r2SCAN+rVV10 with HSE06 band edges run on hexagonal BeO(11-20)/tetragonal CuGaS2(101) heterojunction finished: valence offset (film less substrate) = -3.18 eV, conduction offset (film less substrate) = 4.23 eV
r2SCAN meta-GGA run on Cr (chromium) (space group Pm-3n) finished: shear modulus = 125 GPa, Young's modulus = 325 GPa; vs experiment: Cr (Im-3m): shear modulus = 115.4 GPa, Young's modulus = 279 GPa (300 K, bulk)
r2SCAN+rVV10 run on tetragonal PbClF(001) on top of tetragonal ThOSe(001) finished: work of separation = 0.721 J/m², shortest distance across = 3.15 Å, interface dipole = -0.299 eV
r2SCAN+rVV10 run on BL FeOCl (remark: this method failed a lab check: normal stiffness) finished: normal stiffness = 41.4 GPa/nm
r2SCAN meta-GGA run on ErCo2B2 (space group I4/mmm), (001) surface, no spin finished: work function = 2.03 eV
r2SCAN meta-GGA run on ZrOsB (space group I41md) finished: volume = 14.9 Å³/atom
r2SCAN meta-GGA run on TaY on a HfO2 substrate (remark: a learned potential made the glass) finished: work function of the parted electrode = 3.03 eV, unrelaxed work of separation = 3.42 J/m²
r2SCAN+rVV10 with HSE06 band edges run on rock-salt KF(100)/CsCl-type TlCl(110) heterojunction, fit 2 finished: valence offset (film less substrate) = -2.60 eV, conduction offset (film less substrate) = 3.54 eV
r2SCAN+rVV10 run on cubic AlAs(110) on top of spinel ZnAl2S4(110) finished: work of separation = 0.709 J/m², shortest distance across = 2.31 Å, interface dipole = -0.239 eV
r2SCAN+rVV10 with HSE06 band edges run on rock-salt MgO(100)/6H SiC(10-10) heterojunction finished: valence offset (film less substrate) = -1.36 eV, conduction offset (film less substrate) = 2.42 eV
r2SCAN+rVV10 run on film of Pt(001) on MgO(001) (remark: this method failed a lab check: a work of adhesion's change between two substrates) finished: work of separation = 1.08 J/m², work of adhesion (at most twice the metal's surface energy) = 1.08 J/m², contact angle = 125 degrees; vs experiment: Pt on MgO: work of adhesion = 1.51 J/m² ((100) face, solid metal particles, ultrahigh vacuum, GISAXS particle shape)
r2SCAN+rVV10 run on bilayer with HfNCl on top of BiOBr finished: binding energy = 12.0 meV/Å², spacing = 3.41 Å, interface dipole = -0.0127 eV
r2SCAN+rVV10 run on I41md NbP(101) on F-43m GaSb(110) finished: shortest distance across = 2.39 Å, interface dipole = 0.374 eV
r2SCAN+rVV10 run on fcc Ni(111) on top of hexagonal AlN(0001)A finished: shortest distance across = 1.75 Å, interface dipole = -0.365 eV
r2SCAN+rVV10 with HSE06 band edges run on hexagonal Ho(0001) deposited on hexagonal AlN(0001)A (remark: this method failed a lab check: a barrier's change between two metals on one substrate; 4f levels left out) finished: electron barrier = 2.90 eV, hole barrier = 2.74 eV
HSE06 + SOC run on InAs/In0.1875Al0.8125As0.1875Sb0.8125 interface (substrate: In0.875Al0.125As(001)) finished: electron barrier from the first layer into the second = 1.29 eV, hole barrier from the first layer into the second = -0.257 eV, theoretical first layer's gap = 0.308 eV, theoretical second layer's gap = 1.35 eV
r2SCAN meta-GGA run on Hf6RuSb2 (space group P-62m), (21-30) surface plane finished: surface energy = 1.67 J/m2
r2SCAN+rVV10 with HSE06 band edges run on zircon-type ZrSiO4(110)/rhombohedral RbHoSe2(10-14) heterojunction (remark: 4f levels left out) finished: valence offset (film less substrate) = -3.73 eV, conduction offset (film less substrate) = 0.194 eV
r2SCAN meta-GGA run on Sr2Cd2SbAsF2 (space group Pmma) finished: net magnetic moment = 0.00 μB/atom
r2SCAN meta-GGA run on L12 Cu3Al finished: formation energy = -0.19 eV/atom; vs experiment: Cu3Al (phase not stated): formation enthalpy = -16.8 kcal/mol (298 K)
r2SCAN+rVV10 with HSE06 band edges run on trigonal MgAl2C2(10-11)/cubic CdTe(100) heterojunction finished: valence offset (film less substrate) = 0.333 eV, conduction offset (film less substrate) = 1.57 eV
r2SCAN with HSE06 band edges run on Ir3Ti on amorphous HfO2 (remark: a learned potential made the glass; doubtful) finished: hole barrier = 3.45 eV
r2SCAN+rVV10 run on SnSe2 on InSe finished: binding energy = 11.9 meV/Å², spacing = 3.52 Å, interface dipole = 0.0231 eV
r2SCAN+rVV10 run on Zr(0001) on Sr-ended SrZrO3(010) (orthorhombic perovskite structure) finished: spacing = 2.53 Å